DFT results

[r2SCAN+rVV10] non-crystalline (Nb0.65Ta0.35)2O5 (remark: a learned potential made the glass): cation coordination number (mean) = 5.49, avg. bond length = 1.949 Å, energy of formation ΔE_f = -2.90 eV/atom
[r2SCAN+rVV10] non-crystalline (Nb0.66Ta0.34)2O5 (remark: a learned potential made the glass): cation coordination number (mean) = 5.55, avg. bond length = 1.954 Å, energy of formation ΔE_f = -2.90 eV/atom
[r2SCAN+rVV10] amorphous Nb92Si8 oxide (remark: a learned potential made the glass): cation coordination number (mean) = 5.34, avg. bond length = 1.927 Å, energy of formation ΔE_f = -2.85 eV/atom